Calculated properties

r2SCAN predicts that orthorhombic LiNiHfO<sub>4</sub> (lithium nickel hafnium oxide) (space group Cmcm) has a total magnetic moment per atom of 0.15 μB/atom.

LDA gives B2 RuNb (space group Pm-3m) a D(E) averaged from about 0.2 eV below to about 0.2 eV above E<sub>F</sub> of 1.488 states/eV per atom and a mean carrier speed at the Fermi energy of 3.398 10⁵ m/s.

PBEsol predicts that CuAg3O2 (space group R-3m) has an E<sub>form</sub> of -0.15 eV per atom.

PBE gives monoclinic Na<sub>2</sub>H<sub>2</sub>AsCl (space group Pm) a theoretical minimum direct band gap of 0.387 eV.

rVV10 gives monoclinic AlBN<sub>2</sub> (space group Cm) an a of 22.04 angstrom, a unit cell dimension b of 2.695 angstrom, a cell parameter along the c axis of 4.602 angstrom, a volumetric mass density of 3.199 g/cm3, a mean NN distance of 1.631 angstrom and a conventional unit-cell parameter β of 91.38 degrees.

PBEsol gives orthorhombic SnWO<sub>4</sub> (+2% biaxial strain in the (100) plane) an E<sub>strain</sub> of 5.252 meV per atom and an average in-plane stress (tensile positive) of 3.309 GPa.

SCAN gives a sheet of InGaSeTe (+1.2% biaxial strain in its plane) a theoretical band gap of 0.75 eV.

LDA predicts that tetragonal ordered Hf<sub>0.5</sub>Zr<sub>0.5</sub>Si (space group P4/mmm) has a D(E) averaged from about 0.2 eV below to about 0.2 eV above E<sub>F</sub> of 0.247 states/eV per atom and a mean carrier speed at the Fermi energy of 3.834 10⁵ m/s.